DFT results

SiO2 on Si0.75Ge0.25(110) coherently strained to Si, Si dangling bond (backed by three Si, a centre of the Pb family) with P in place of the Si near the interface, d_int = 0.8 Å (in Si0.75Ge0.25, from interface #2)
functional: HISS
remark: one site in one model; not checked against measurements
passivation reaction energy (negative if exothermic) exchanging atoms with black P and Si (Fermi level at mid-gap of Si0.75Ge0.25): -1.53 eV

P-substituted Si dangling bond back-bonded to two C and one N near the interface between nitrided SiO2 and 4H-SiC(11-20), 0.7 Å into the 4H-SiC from interface 1
functional: r2SCAN
remark: one site in one model; not checked against measurements
passivation reaction energy (negative if exothermic) exchanging atoms with black P and Si (Fermi level at mid-gap of 4H-SiC): 0.08 eV